{"formula": "KAgHfTe3", "sg": "P21/m", "xc": "r²SCAN+rVV10", "density [g/cm³]": 6.47, "energy above competing phases [meV/atom]": -39, "cohesive energy [eV/atom]": 3.95}
{"formula": "HoMgNi", "sg": "Cmcm", "xc": "r²SCAN", "shear modulus [GPa]": 30, "Young's modulus [GPa]": 78}
{"formula": "CdSbO3", "sg": "#146", "xc": "HSE", "calculated least direct gap [eV]": 3.07}
{"formula": "Hf2Te", "sg": "P63/mmc", "case": "(0001) surface", "xc": "r²SCAN", "work function [eV]": 4.80}
{"formula": "V4Nb4SnBa7O24", "sg": "#5", "xc": "HSE", "net moment [μB per atom]": 0.00}
{"formula": "SnCd2SiAs4", "sg": "#82", "case": "point defect Na_{Cd}", "xc": "a hydrogen-like model (on r²SCAN+rVV10's band mass)", "remark": "a hydrogen-like estimate", "defect's acceptor level, above the valence-band top [eV]": 0.02, "defect's deepest level, from the nearer band edge [eV]": 0.02}
{"formula": "BaMgO2 (barium magnesium oxide)", "sg": "#152", "xc": "DD-RSH-CAM with spin-orbit coupling", "calculated band gap [eV]": 6.34}
{"formula": "Sr2PO3N", "sg": "#62", "xc": "r²SCAN", "net moment [μB per atom]": 0.00}
{"formula": "Ba5Sb2O2", "sg": "Pnma", "xc": "HSE", "volume [Å³ per atom]": 35.0}
{"formula": "Ag2HgSiSe2S2", "sg": "C2", "case": "(110) surface", "xc": "r²SCAN", "surface energy [J/m²]": 0.30}
{"formula": "LaMnO3", "sg": "Pnma", "case": "(210) surface", "xc": "r²SCAN", "surface energy [J/m²]": 1.28}
{"formula": "Ta4C2N", "sg": "#166", "xc": "r²SCAN", "shear modulus [GPa]": 168, "Young's modulus [GPa]": 423}
{"formula": "Ca2V2O7", "sg": "C2/m", "case": "(110) surface, against: GaN", "xc": "r²SCAN", "semilocal ionisation energy [eV]": 7.22, "semilocal electron affinity [eV]": 3.50}
{"formula": "Mg3MoO6", "sg": "R-3", "xc": "HSE", "calculated least direct gap [eV]": 3.89, "calculated band gap with spin-orbit coupling [eV]": 3.76}
{"formula": "Zr-Cu-Bi compound Zr5CuBi3", "sg": "#193", "case": "(11-20) face", "xc": "GGA-PBEsol", "surface energy [J/m²]": 1.38}
{"formula": "Zr6RuO (zirconium ruthenium oxide)", "sg": "#2", "case": "(100) face", "xc": "r²SCAN", "surface energy [J/m²]": 1.65}
{"formula": "Mg-In compound Mg3In", "sg": "#194", "xc": "r²SCAN+rVV10", "bulk modulus [GPa]": 45}
{"formula": "MgHg8Cd7O16", "sg": "C2/m", "case": "(130) surface", "xc": "r²SCAN", "surface energy [J/m²]": 0.49}
{"formula": "Y5CuSe4 (yttrium copper selenide)", "sg": "#12", "xc": "r²SCAN", "density [g/cm³]": 5.71, "energy above competing phases [meV/atom]": 17, "cohesive energy [eV/atom]": 5.15, "states at Fermi level [per eV per atom]": 0.37}
{"formula": "Y8CN3", "sg": "#166", "xc": "r²SCAN+rVV10", "net moment [μB per atom]": 0.00}
{"formula": "BiScO4", "sg": "P2/c", "case": "(110) surface", "xc": "r²SCAN", "surface energy [J/m²]": 1.03}
{"formula": "Ti3Cu4", "sg": "I4/mmm", "xc": "r²SCAN", "bulk modulus [GPa]": 149}
{"formula": "Ba3SnO4 (barium tin oxide)", "sg": "#62", "case": "(101) face", "xc": "r²SCAN", "surface energy [J/m²]": 0.51}
{"formula": "Pt-Cu-In compound PtCuIn4", "sg": "#123", "case": "(001) face", "xc": "r²SCAN", "surface energy [J/m²]": 1.02}